At the r2SCAN+rVV10//rev-vdW-DF2 level, the dissociation of Ta(NH)F* into Ta(NH)* and F* on N-terminated ε-TaN(10-11) (remark: this method puts whole depositions too far uphill) shows a reaction energy (each species adsorbed separately) of 0.39 eV.

At the RPBE//r2SCAN+rVV10 level, the reaction MoO2Cl2 → MoO2Cl* + Cl* on Ru(0001) precovered with one monolayer of H in threefold fcc hollows (lateral cell area: 1.01 nm²) (remark: not checked against measurements) shows a reaction energy (from the separated reactants to the adsorbed products, with the surface annealed) of 1.21 eV.

According to optB88-vdW//r2SCAN+rVV10, the reaction SiMe2(C2H4CF3)(NMe2) → SiMe2(C2H4CF3)* + NMe2* (SiMe2(C2H4CF3)(NMe2) = (dimethylamino)dimethyl(3,3,3-trifluoropropyl)silane) on clean Mo(110) (lateral cell area: 1.12 nm²) (remark: not checked against measurements) has a reaction energy (from the separated reactants to the adsorbed products) of -2.24 eV.

At the ωB97M-V//r2SCAN+rVV10 level, the reaction HfCl4 → HfCl3* + Cl* at a full inhibitor layer of trimethoxy(propyl)silane (bound by Si(nPr)(OMe)3 + H* → SiC5H13O2* + CH4O; 2.5 per nm²), less one molecule per cell, on a-HfO2 with a surface OH coverage of 6.7 per nm² (lateral cell area: 1.19 nm²) (remark: not checked against measurements; one patch of a glass that a learned potential made) shows a reaction energy (from the separated reactants to the adsorbed products) of -1.43 eV.

At the optB88-vdW//rev-vdW-DF2 level, the decomposition of chemisorbed or physisorbed TiBr4 to surface-bound TiBr3 and Br on N/Ti-terminated TiN(100) (remark: this method puts whole depositions too far uphill) shows a reaction energy (each species adsorbed separately) of 0.74 eV.

At the rev-vdW-DF2 on r2SCAN+rVV10 geometries level, the reaction Si-N + HF → Si-F + H-N of one molecule with one Si-N bond in amorphous SiOCN (hydrogen content 11 at.%, cell composition Si40O40N18C10H14) (lowest of all such bonds tested) (remark: the same calculation in r2SCAN+rVV10 missed its lab check on reaction energies; the glass is a bond-switching model) shows a reaction energy (from the free gas and the empty glass, negative if favourable) of -1.43 eV.

According to r2SCAN+rVV10//rev-vdW-DF2, the reaction SiF* + H* → HF* + Si* on Co/Si-terminated CoSi(100) (remark: not checked against measurements; the slab's lower magnetic state isn't used) has a reaction energy (each species adsorbed separately) of 1.31 eV.

According to r2SCAN+rVV10//rev-vdW-DF2, the reaction AlCpI2* → AlI2* + (Cp)* on Al/Ni-terminated NiAl(110) (remark: this method puts whole depositions too far uphill) has a reaction energy (each species adsorbed separately) of -0.23 eV.

At the r2SCAN+rVV10//rev-vdW-DF2 level, the reaction CH3CHCH* → CH2CHCH* + H* on Si-terminated tetragonal WSi2(112) (remark: not checked against measurements) shows a reaction energy (each species adsorbed separately) of -0.56 eV.

According to rev-vdW-DF2, the step in which adsorbed TiCl4 and adsorbed SiH3 react to give adsorbed TiCl3 and adsorbed SiH3Cl on Si-terminated C54-TiSi2(111) (remark: this method puts whole depositions too far uphill; a pose with a barely broken bond is lower) has a reaction energy (each species adsorbed separately) of 0.31 eV.

According to r2SCAN+rVV10//rev-vdW-DF2, cleavage of hydrogen from surface-bound NbH2, with NbH and H both staying adsorbed, on NbSi2(10-12) terminated by silicon (remark: this method puts whole depositions too far uphill; the surface itself rearranges) has a reaction energy (each species adsorbed separately) of 0.00 eV.

According to RPBE//rev-vdW-DF2, the reaction Al(N(CH3)2)F2* → AlF2* + N(CH3)2* on Al-terminated RuAl(100) (remark: this method puts whole depositions too far uphill) has a reaction energy (each species adsorbed separately) of 1.00 eV.

At the r2SCAN on r2SCAN+rVV10 geometries level, the reaction Si-O + HF → Si-F + H-O of one molecule with one Si-O bond in non-crystalline SiOₓ of composition x = 1.75 (Si40O70 cell) (one representative site, d(Si–O) = 1.62 Å, ∠Si–O–Si = 125°, attacked Si bound to 4 O, leaving O to 2 Si) (remark: the same calculation in r2SCAN+rVV10 missed its lab check on reaction energies; the glass is a bond-switching model; the attacked bond doesn't fully break) shows a reaction energy (from the free gas and the empty glass, negative if favourable) of 0.40 eV.

At the RPBE//r2SCAN+rVV10 level, the reaction O-H* + O-GaMe2* → (O)2GaMe* + CH4 (later ligand exchange; following O-H* + GaMe3 → O-GaMe2* + CH4; the grafted Ga is bonded to two O of the surface) on OH-terminated amorphous InGaZnO4 (6.9 OH/nm²) (1.16 nm² slab cell) (remark: not checked against measurements; one patch of a glass that a learned potential made; other bonds change too) shows a reaction energy (to the separated products) of 0.25 eV, a reaction energy (to the adsorbed products, before desorption) of 0.44 eV and a desorption energy of the gaseous product of -0.19 eV.

At the rev-vdW-DF2//r2SCAN+rVV10 level, the reaction MoOF4 → MoF4* + O* at a full inhibitor layer of butanethiol (bound by BuSH → C4H9* + S* + ½ H2; 2.7 per nm²) on clean W(110) (lateral cell area: 1.48 nm²) (remark: not checked against measurements; the inhibitors move aside, over an unknown barrier) shows a reaction energy (from the separated reactants to the adsorbed products) of -2.11 eV.

According to r2SCAN+rVV10//rev-vdW-DF2, the reaction CHCHCHO* + O* → CHCHCO* + OH* on Cu(111) (remark: not checked against measurements) has a reaction energy (each species adsorbed separately) of -0.07 eV.

At the rev-vdW-DF2 level, the reaction of adsorbed MoNF4 with adsorbed H to produce adsorbed MoNF3 and HF on the Mo/N-terminated (001) surface of β-Mo2N (remark: this method puts whole depositions too far uphill) shows a reaction energy (each species adsorbed separately) of 0.86 eV.

At the rev-vdW-DF2 on r2SCAN+rVV10 geometries level, the reaction Si-N + NH3 → Si-NH2 + H-N of one molecule with one Si-N bond in amorphous phase of Si2N2O (typical-bond average, N = 3) (remark: the same calculation in r2SCAN+rVV10 missed its lab check on reaction energies; a learned potential made the glass; at some sites the attacked bond doesn't fully break) shows a reaction energy (from the free gas and the empty glass, negative if favourable) of 1.67 eV.

At the r2SCAN+rVV10 level, the reaction O-H* + HfCp2Me2 → O-Hf(C5H5)Me2* + CpH (HfCp2Me2 = bis(cyclopentadienyl)dimethylhafnium) on methylated amorphous SiO2 as a model for SiOCH, with 2.8 Si–CH3 nm⁻² and 1.4 OH nm⁻² (lateral cell area: 1.45 nm²) (remark: not checked against measurements; one patch of a glass that a learned potential made; the slab may have a lower form) shows a reaction energy (from the separated reactants to the adsorbed products) of -0.81 eV, a reaction energy (from the separated reactants to the separated products) of -0.35 eV and a desorption energy of the gaseous product of 0.46 eV.

According to r2SCAN+rVV10//rev-vdW-DF2, RhF* → Rh* + F* on N-precovered Rh(111) (6.0 N/nm²) (simulation cell of 1.01 nm² in the surface plane) (remark: this method puts whole depositions too far uphill; the layer has a lower arrangement that the search missed; the slab's lower magnetic state isn't used) has a reaction energy (each species adsorbed separately) of 0.29 eV.

At the rev-vdW-DF2 on r2SCAN+rVV10 geometries level, the reaction B-N + HF → B-F + H-N of one molecule with one B-N bond in amorphous SiBCN (hydrogen content 8 at.%, cell composition Si28B24N54C8H10) (at one 1.44 Å bond picked for a low transition state, with the attacked B bonded to 3 N, and the leaving N to 1 H, 1 B and 1 Si at angles of 116° and 118° to the bond) (remark: the same calculation in r2SCAN+rVV10 missed its lab check on reaction energies; the glass is a bond-switching model; this glass's gap and easiest reactions may be those of defects; the attacked bond doesn't fully break) shows a reaction energy (from the free gas and the empty glass, negative if favourable) of -1.03 eV.

At the r2SCAN+rVV10//rev-vdW-DF2 level, the elementary step TiBr* + H* → Ti* + HBr* on Al3Ti(110) with Al termination (remark: this method puts whole depositions too far uphill; the program warned about an electronic state) shows a reaction energy (each species adsorbed separately) of 2.49 eV.

According to optB88-vdW//rev-vdW-DF2, the elementary step SiF2CH3* → SiFCH3* + F* on the Si-terminated (011) surface of MnP-type RhSi (axes b < a < c) (remark: not checked against measurements) has a reaction energy (each species adsorbed separately) of -0.45 eV.

According to r2SCAN+rVV10//rev-vdW-DF2, CH2* dissociation to CH* + H* on Si-terminated IrSi(011) (cell axes ordered b < a < c) (remark: not checked against measurements) has a reaction energy (each species adsorbed separately) of 0.79 eV.